Calculated properties

| crystal | space group | case | functional | remark | result |
|---|---|---|---|---|---|
| clean Pt(111) | - | O atom (bonded to H and C, and to Pt of the surface) of intact adsorbed iPrOH, θ = 0.94 nm⁻² | RPBE ΔSCF on r2SCAN+rVV10 geometries | not checked against measurements | core-level O 1s binding-energy shift (relative to O bonded to H and C in gaseous iPrOH, after adding the adsorbate-free surface's work function) -0.77 eV |
| SiO2 on Si(110) | - | O atom (bonded to 2 Si at 1.61 to 1.65 Å with an angle of 152°; 3.4 Å from the defect's centre; 0.4 Å into the amorphous SiO2 from the interface) at interstitial O (charge 0; 0.7 Å into the Si from the interface) in a stack | PBEsol ΔSCF on HSE06 geometries | atoms' shifts narrowly missed their lab check; one small model of the interface | O 1s chemical shift relative to the same atom in the absence of the defect -0.05 eV; O 1s ΔBE, initial-state part (with defect minus without, same atom) -0.06 eV; final-state (screening) contribution to the O 1s binding energy shift relative to the same atom in the defect-free structure 0.01 eV |
| bare (010)-oriented β-Ga2O3 surface | - | O atom (in CHO2; bonded to C, and to Ga of the surface; one of 2 alike) of reacted HCOOH (split into CHO2 (on Ga) and H (on O)), θ = 0.73 nm⁻² | PBEsol ΔSCF on r2SCAN+rVV10 geometries | not checked against measurements; the surface is metastable, as it has a lower form; other products may be lower | EB(O 1s) − EB(O 1s, O bonded to C in HCOOH gas) -0.05 eV |
| Al2O3 on (0001)-oriented GaN | - | O atom (bonded to 3 Al at 1.79 to 1.99 Å; 2.6 Å from the defect's centre; 1.6 Å into the amorphous Al2O3 from the interface at the N face (000-1) of GaN) at interstitial H (charge -1; 3.2 Å into the amorphous Al2O3 from the interface at the N face (000-1) of GaN) in a stack | HSE06 ΔSCF | atoms' shifts narrowly missed their lab check; one small model of the interface; the glass has partly ordered; includes a wider rearrangement of the stack | O 1s chemical shift relative to the same atom in the absence of the defect -0.81 eV |
| a-In-Ga-O (cation ratio In:Ga = 1:1) | - | O atom (of those within 4 Å) whose 1s level changes most at an O vacancy holding one H (charge -1; with two electrons trapped on metals) | HSE06 ΔSCF on r2SCAN geometries | not checked against measurements; a learned potential made the glass; without the cell's charged background, about 0.2 eV higher per unit of positive charge; some sites may ionize in a larger cell; some sites aren't minima in HSE06; some sites include a lasting rearrangement of the glass; most sites are probably less stable than at charge +1 | mean O 1s core-level binding-energy shift over 33 sites (relative to the O mean in the defect-free film) -0.38 eV; lowest O 1s core-level shift among 33 sites, relative to the mean O 1s binding energy of the defect-free film -1.39 eV; O 1s BE shift vs. the defect-free film's O mean (highest of 33 sites) 1.27 eV; mean O 1s binding-energy shift of the 10 sites coordinated by 2 In and 1 Ga, referenced to the mean for O in the defect-free film -0.52 eV; average O 1s binding energy shift of the 4 O atoms coordinated by 3 In, with respect to the O average in the defect-free film -0.94 eV; mean O 1s binding-energy shift of the 6 sites coordinated by 3 In and 1 Ga, referenced to the mean for O in the defect-free film -0.36 eV |
| hydroxylated m-HfO2(001) slab with 7.6 bridge-bonded OH per nm² of surface | - | O atom (in C9H21O3Ti; bonded to C and Ti, and to Hf of the surface) of the adsorbed product of the step O-H* + Ti(OiPr)4 → O-Ti(OiPr)3* + iPrOH, θ = 0.95 nm⁻² | PBEsol ΔSCF on r2SCAN+rVV10 geometries | not checked against measurements; the product may have lower forms | O 1s XPS chemical shift vs. O bonded to C and Ti in gaseous Ti(O-i-Pr)4 -0.03 eV |
| amorphous 3:1:1 indium-gallium-zinc oxide | - | O atom (neighbours Zn at 1.91 Å (which has 4 O), In at 2.04 Å (4 O), In at 2.11 Å (5 O); 2.33 Å from the defect) at an O vacancy (charge 0; the missing O was bonded to 2 In and 2 Zn; nearest metals Zn at 1.5 Å, In at 1.9 Å, In at 2.3 Å, Zn at 2.3 Å and Zn at 3.5 Å) | LAK ΔSCF on r2SCAN geometries | not checked against measurements; a learned potential made the glass; it may ionize in a larger cell | O 1s core-level binding energy shift relative to the O average in the defect-free film 0.13 eV |
| amorphous HfO2 on amorphous In2O3 | - | O atom (bonded to 1 H at 0.97 Å and 3 In at 2.11 to 2.35 Å; bonded to the added H; 2.3 Å into the amorphous In2O3 from the interface) at an O vacancy with added NH (charge +5; spin moment 1 μB; 1.3 Å into the amorphous In2O3 from the interface) in a stack | PBEsol ΔSCF on HSE06 geometries | atoms' shifts narrowly missed their lab check; one small model of the interface; the mean of any spin-split line; includes a wider rearrangement of the stack; atoms move off their sites; the passivant doesn't stay bonded at the defect | O 1s BE shift (reference: mean peak position inside the amorphous In2O3, defect absent) 2.20 eV |
| HfSiO4 | I41/amd | Y on Hf's site next to a vacancy of O, charge +1, atom: O with 2 Si at 1.65 to 1.76 Å and 1 Hf at 2.29 Å, 4.2 Å from the defect | PBEsol ΔSCF on r2SCAN geometries | such values missed their lab check | O 1s binding energy shift with respect to the pristine bulk 1.49 eV |
| bare (0001)-oriented β-Si3N4 surface | - | O atom (in C3H7O; bonded to C, and to Si of the surface) of reacted AlMe2(OiPr) (split into Al (on N), 2 × CH3 (on Si) and C3H7O (on Si)), θ = 0.67 nm⁻² | HSE06 ΔSCF on r2SCAN+rVV10 geometries | not checked against measurements; the surface is metastable, as it has a lower form; other products may be lower | ΔEB(O 1s) relative to gas-phase Al(CH3)2(OiPr) (O bonded to C and Al) 0.63 eV |
| low-density non-crystalline InGaZnO4 (mass density 4.75 g/cm³) | - | O atom (neighbours Zn at 1.90 Å (which has 4 O), Zn at 1.95 Å (4 O), In at 2.08 Å (5 O), Zn at 2.15 Å (3 O); 3.63 Å from the defect) at an O vacancy with one H 4.3 Å away (charge +1; as H on metal; the missing O was bonded to 2 In and 1 Ga; the metals nearest to the vacant site are Ga at 1.9 Å, In at 2.4 Å, In at 2.9 Å, Zn at 3.3 Å and Zn at 4.0 Å) | HSE06 ΔSCF on r2SCAN geometries | not checked against measurements; a learned potential made the glass; without the cell's charged background, about 0.2 eV higher per unit of positive charge | O 1s core-level binding energy shift relative to the O average in the defect-free film -0.23 eV |
| a-In-Ga-O (cation ratio In:Ga = 1:2) | - | O atom (neighbours Ga at 1.83 Å (which has 4 O), In at 2.04 Å (5 O), In at 2.12 Å (5 O); 2.56 Å from the defect) at interstitial H (charge -1; as H on metal; nearest metals Ga at 1.7 Å, In at 1.9 Å, Ga at 3.1 Å, Ga at 3.2 Å and In at 3.2 Å) | HSE06 ΔSCF on r2SCAN geometries | not checked against measurements; a learned potential made the glass; usually not the lowest form at this charge; includes a lasting rearrangement of the glass; without the cell's charged background, about 0.2 eV higher per unit of positive charge | O 1s core-level binding energy shift relative to the O average in the defect-free film 0.01 eV |